Simulation summary

PET-OMAD-S (machine-learned potential) predicts that In₂ScBN₄ in R3m has a volume of 12.8 Å³ per atom.